First-principles data

Task: estimate the r²SCAN result for an O atom (neighbours Zn at 1.90 Å (which has 4 O), In at 2.04 Å (4 O), In at 2.15 Å (5 O); 2.36 Å from the defect) at an O vacancy holding one H (charge 0; as H on metal; the missing O was bonded to 2 In and 1 Zn; nearest metals In at 1.8 Å, In at 1.9 Å, Zn at 2.2 Å, Zn at 2.5 Å and In at 3.5 Å) in reduced-density amorphous InGaZnO₄ (ρ = 5.24 g cm⁻³) (remark: not checked against measurements; a learned potential made the glass; this form is never the stable one in HSE06).
Answer: ¹⁷O Fermi contact term -41.1 MHz, principal ¹⁷O HFCC (smallest in magnitude) -25.1 MHz, ¹⁷O hyperfine principal value (intermediate in magnitude) -25.3 MHz and principal ¹⁷O HFCC (largest in magnitude) -72.8 MHz

Task: estimate the LAK on r2SCAN geometries result for an O atom (neighbours Ga at 1.98 Å (which has 5 O), Zn at 1.99 Å (4 O), Zn at 2.03 Å (5 O), Zn at 2.04 Å (5 O); 2.45 Å from the defect) at interstitial H (charge 0; as H on metal; nearest metals Zn at 1.7 Å, Zn at 1.8 Å, Zn at 3.0 Å, Zn at 3.1 Å and Zn at 3.3 Å) in amorphous Ga-Zn oxide (Ga:Zn = 1:5) (remark: a learned potential made the glass; this form is never the stable one in HSE06).
Answer: ¹⁷O Fermi contact term -30.1 MHz, principal ¹⁷O HFCC (smallest in magnitude) -12.6 MHz, ¹⁷O hyperfine principal value (intermediate in magnitude) -12.7 MHz and principal ¹⁷O HFCC (largest in magnitude) -65.1 MHz

Q: What does LAK on r2SCAN geometries give for an O atom (neighbours Ga at 1.77 Å (which has 3 O), Ga at 1.79 Å (4 O); 3.15 Å from the defect) at an O vacancy (charge +1; the missing O was bonded to 1 In and 2 Ga; nearest metals Ga at 1.5 Å, Ga at 2.0 Å, In at 2.5 Å, Ga at 3.3 Å and Ga at 3.6 Å) in In-Ga-O in the amorphous phase (In:Ga at. ratio 1:5) (remark: not checked against measurements; a learned potential made the glass; this form is never the stable one in HSE06)?
A: The ¹⁷O Fermi contact term is -25.2 MHz, the principal ¹⁷O HFCC (smallest in magnitude) is -13.4 MHz, the ¹⁷O hyperfine principal value (intermediate in magnitude) is -14.6 MHz and the principal ¹⁷O HFCC (largest in magnitude) is -47.4 MHz.

Task: estimate the HSE06 on r2SCAN geometries result for an O atom (neighbours Ga at 1.81 Å (which has 3 O), Ga at 1.86 Å (4 O), Zn at 2.03 Å (3 O); 2.88 Å from the defect) at an O vacancy (charge +1; the missing O was bonded to 3 Ga; nearest metals Ga at 1.6 Å, Ga at 1.7 Å, Ga at 2.6 Å, Ga at 3.3 Å and Ga at 3.4 Å) in amorphous Ga-Zn oxide (Ga:Zn = 5:1) (remark: not checked against measurements; a learned potential made the glass; the structure isn't a minimum in HSE06; this form is never the stable one in HSE06).
Answer: ¹⁷O Fermi contact term -33.3 MHz, principal ¹⁷O HFCC (smallest in magnitude) -12.2 MHz, ¹⁷O hyperfine principal value (intermediate in magnitude) -13.1 MHz and principal ¹⁷O HFCC (largest in magnitude) -74.7 MHz

Task: estimate the LAK on r2SCAN geometries result for an O atom (neighbours Ga at 1.81 Å (which has 3 O), Ga at 2.09 Å (5 O), In at 2.09 Å (5 O); 3.63 Å from the defect) at interstitial H (charge 0; as a hydroxyl; nearest metals Ga at 2.1 Å, Ga at 2.4 Å, Zn at 2.4 Å, Ga at 2.6 Å and Ga at 3.3 Å) in a-In–Ga–Zn–O with cation ratio In:Ga:Zn = 1:4:1 (remark: not checked against measurements; a learned potential made the glass; it may ionize in a larger cell; this form is never the stable one in HSE06).
Answer: ¹⁷O Fermi contact term -50.6 MHz, principal ¹⁷O HFCC (smallest in magnitude) -35.5 MHz, ¹⁷O hyperfine principal value (intermediate in magnitude) -36.2 MHz and principal ¹⁷O HFCC (largest in magnitude) -80.0 MHz

Task: estimate the r²SCAN result for an O atom (neighbours Ga at 1.90 Å (which has 4 O), Zn at 2.04 Å (3 O), In at 2.17 Å (6 O), In at 2.49 Å (6 O); 3.14 Å from the defect) at an O vacancy (charge +1; the missing O was bonded to 1 In, 1 Ga and 2 Zn; nearest metals Zn at 2.1 Å, Zn at 2.1 Å, In at 2.5 Å, Ga at 2.9 Å and Ga at 3.2 Å) in a-In–Ga–Zn–O with cation ratio In:Ga:Zn = 3:1:2 (remark: not checked against measurements; a learned potential made the glass; it may ionize in a larger cell; this form is never the stable one in HSE06).
Answer: ¹⁷O Fermi contact term -60.3 MHz, principal ¹⁷O HFCC (smallest in magnitude) -54.5 MHz, ¹⁷O hyperfine principal value (intermediate in magnitude) -54.6 MHz and principal ¹⁷O HFCC (largest in magnitude) -71.6 MHz

Task: estimate the HSE06 on r2SCAN geometries result for an O atom (neighbours Zn at 1.94 Å (which has 4 O), Zn at 1.95 Å (4 O), In at 2.19 Å (6 O), In at 2.23 Å (6 O); 4.45 Å from the defect) at interstitial H (charge 0; as H on metal; nearest metals Zn at 1.7 Å, In at 1.8 Å, Zn at 2.7 Å, Ga at 3.3 Å and In at 3.4 Å) in a-In–Ga–Zn–O with cation ratio In:Ga:Zn = 1:1:2 (remark: a learned potential made the glass; the structure isn't a minimum in HSE06; this form is never the stable one in HSE06).
Answer: ¹⁷O Fermi contact term -4.0 MHz, principal ¹⁷O HFCC (smallest in magnitude) 14.7 MHz, ¹⁷O hyperfine principal value (intermediate in magnitude) 14.9 MHz and principal ¹⁷O HFCC (largest in magnitude) -41.6 MHz

Q: What does LAK on r2SCAN geometries give for an O atom (neighbours Ga at 1.81 Å (which has 4 O), In at 2.18 Å (5 O), In at 2.18 Å (6 O); 2.78 Å from the defect) at an O vacancy (charge +1; the missing O was bonded to 1 In, 1 Ga and 1 Zn; nearest metals In at 1.9 Å, Zn at 2.0 Å, Ga at 2.7 Å, Zn at 3.4 Å and Ga at 3.5 Å) in a-In–Ga–Zn–O with cation ratio In:Ga:Zn = 1:2:1 (remark: not checked against measurements; a learned potential made the glass; it may ionize in a larger cell; this form is never the stable one in HSE06)?
A: The ¹⁷O Fermi contact term is -48.6 MHz, the principal ¹⁷O HFCC (smallest in magnitude) is -41.8 MHz, the ¹⁷O hyperfine principal value (intermediate in magnitude) is -41.9 MHz and the principal ¹⁷O HFCC (largest in magnitude) is -62.2 MHz.

Task: estimate the r²SCAN result for an O atom (neighbours Ga at 1.79 Å (which has 4 O), In at 2.10 Å (5 O), In at 2.10 Å (5 O); 2.12 Å from the defect) at an O vacancy (charge +1; the missing O was bonded to 2 In, 1 Ga and 1 Zn; nearest metals Zn at 1.9 Å, In at 2.2 Å, Ga at 2.4 Å, In at 2.6 Å and Zn at 3.1 Å) in a-In–Ga–Zn–O with cation ratio In:Ga:Zn = 2:1:2 (remark: not checked against measurements; a learned potential made the glass; it may ionize in a larger cell; this form is never the stable one in HSE06).
Answer: ¹⁷O Fermi contact term -48.4 MHz, principal ¹⁷O HFCC (smallest in magnitude) -42.1 MHz, ¹⁷O hyperfine principal value (intermediate in magnitude) -42.4 MHz and principal ¹⁷O HFCC (largest in magnitude) -60.7 MHz

Q: What does HSE06 on r2SCAN geometries give for an O atom (neighbours Zn at 1.96 Å (which has 4 O), In at 2.11 Å (6 O), Zn at 2.13 Å (5 O), In at 2.14 Å (4 O); 3.0 Å from the defect) at an O vacancy (charge +1; the missing O was bonded to 3 In and 1 Zn; nearest metals Zn at 1.8 Å, In at 2.3 Å, In at 2.5 Å, In at 2.8 Å and In at 2.9 Å) in a-In–Ga–Zn–O with cation ratio In:Ga:Zn = 5:1:6 (remark: not checked against measurements; a learned potential made the glass; it may ionize in a larger cell; this form is never the stable one in HSE06)?
A: The ¹⁷O Fermi contact term is -65.7 MHz, the principal ¹⁷O HFCC (smallest in magnitude) is -51.2 MHz, the ¹⁷O hyperfine principal value (intermediate in magnitude) is -51.4 MHz and the principal ¹⁷O HFCC (largest in magnitude) is -94.4 MHz.

Q: What does HSE06 on r2SCAN geometries give for an O atom (neighbours In at 2.15 Å (which has 5 O), In at 2.18 Å (5 O), Zn at 2.21 Å (5 O), In at 2.32 Å (5 O), In at 2.58 Å (6 O); 2.78 Å from the defect) at an O vacancy (charge +1; the missing O was bonded to 2 In and 2 Zn; nearest metals Zn at 1.7 Å, In at 2.1 Å, In at 2.2 Å, Zn at 2.9 Å and Zn at 3.4 Å) in amorphous In-Ga-Zn oxide (In:Ga:Zn = 5:1:3) (remark: not checked against measurements; a learned potential made the glass; the structure isn't a minimum in HSE06; it may ionize in a larger cell; this form is never the stable one in HSE06)?
A: The ¹⁷O Fermi contact term is -52.3 MHz, the principal ¹⁷O HFCC (smallest in magnitude) is -41.5 MHz, the ¹⁷O hyperfine principal value (intermediate in magnitude) is -42.2 MHz and the principal ¹⁷O HFCC (largest in magnitude) is -73.2 MHz.

Task: estimate the r²SCAN result for an O atom (neighbours Zn at 1.95 Å (which has 4 O), Zn at 1.96 Å (4 O), Zn at 1.97 Å (5 O), Zn at 2.08 Å (5 O); 2.37 Å from the defect) at interstitial H (charge 0; as H on metal; nearest metals Zn at 1.9 Å, Zn at 1.9 Å, Zn at 2.8 Å, Ga at 2.9 Å and Ga at 3.4 Å) in Ga-Zn-O in the amorphous phase (Ga:Zn at. ratio 1:2) (remark: a learned potential made the glass; the structure isn't a minimum in HSE06; this form is never the stable one in HSE06).
Answer: ¹⁷O Fermi contact term -55.0 MHz, principal ¹⁷O HFCC (smallest in magnitude) -24.0 MHz, ¹⁷O hyperfine principal value (intermediate in magnitude) -25.0 MHz and principal ¹⁷O HFCC (largest in magnitude) -116 MHz

Task: estimate the HSE06 on r2SCAN geometries result for an O atom (neighbours Ga at 1.87 Å (which has 5 O), Zn at 1.96 Å (4 O), In at 2.11 Å (5 O); H at 2.25 Å; 2.25 Å from the defect) at interstitial H (charge 0; as H on metal; nearest metals Zn at 1.9 Å, In at 2.2 Å, Ga at 2.2 Å, Ga at 3.1 Å and Ga at 3.3 Å) in amorphous In-Ga-Zn oxide (In:Ga:Zn = 1:3:2) (remark: a learned potential made the glass; the structure isn't a minimum in HSE06; this form is never the stable one in HSE06).
Answer: ¹⁷O Fermi contact term -30.0 MHz, principal ¹⁷O HFCC (smallest in magnitude) 0.0 MHz, ¹⁷O hyperfine principal value (intermediate in magnitude) -1.0 MHz and principal ¹⁷O HFCC (largest in magnitude) -89.0 MHz

Task: estimate the LAK on r2SCAN geometries result for an O atom (neighbours Zn at 1.90 Å (which has 4 O), Zn at 1.94 Å (4 O), Zn at 1.99 Å (4 O), Zn at 2.27 Å (4 O); 2.21 Å from the defect) at an O vacancy (charge +1; the missing O was bonded to 1 Ga and 3 Zn; nearest metals Zn at 1.7 Å, Zn at 2.0 Å, Zn at 2.6 Å, Ga at 2.7 Å and Ga at 3.4 Å) in a-In–Ga–Zn–O with cation ratio In:Ga:Zn = 1:3:6 (remark: not checked against measurements; a learned potential made the glass; this form is never the stable one in HSE06).
Answer: ¹⁷O Fermi contact term -68.1 MHz, principal ¹⁷O HFCC (smallest in magnitude) -60.1 MHz, ¹⁷O hyperfine principal value (intermediate in magnitude) -60.5 MHz and principal ¹⁷O HFCC (largest in magnitude) -83.6 MHz

Q: What does HSE06 on r2SCAN geometries give for an O atom (neighbours Ga at 1.84 Å (which has 3 O), Zn at 1.92 Å (4 O), Zn at 1.95 Å (4 O); 3.33 Å from the defect) at an O vacancy holding one H (charge 0; as H on metal; the missing O was bonded to 2 Ga and 1 Zn; nearest metals Ga at 1.6 Å, Ga at 2.0 Å, Zn at 2.2 Å, Ga at 3.3 Å and Ga at 3.5 Å) in Ga-Zn-O in the amorphous phase (Ga:Zn at. ratio 1:1) (remark: not checked against measurements; a learned potential made the glass; it may ionize in a larger cell; this form is never the stable one in HSE06)?
A: The ¹⁷O Fermi contact term is -67.9 MHz, the principal ¹⁷O HFCC (smallest in magnitude) is -57.5 MHz, the ¹⁷O hyperfine principal value (intermediate in magnitude) is -58.0 MHz and the principal ¹⁷O HFCC (largest in magnitude) is -88.2 MHz.

Task: estimate the LAK on r2SCAN geometries result for an O atom (neighbours Ga at 1.88 Å (which has 3 O), Ga at 1.97 Å (5 O), Ga at 2.03 Å (4 O); 2.02 Å from the defect) at an O vacancy holding one H (charge 0; as H on metal; the missing O was bonded to 3 Ga; nearest metals Ga at 1.8 Å, Ga at 1.8 Å, Ga at 1.9 Å, Ga at 3.1 Å and Ga at 3.7 Å) in amorphous form of Ga₂O₃ (remark: not checked against measurements; a learned potential made the glass; this form is never the stable one in HSE06).
Answer: ¹⁷O Fermi contact term -50.2 MHz, principal ¹⁷O HFCC (smallest in magnitude) -41.7 MHz, ¹⁷O hyperfine principal value (intermediate in magnitude) -42.0 MHz and principal ¹⁷O HFCC (largest in magnitude) -66.8 MHz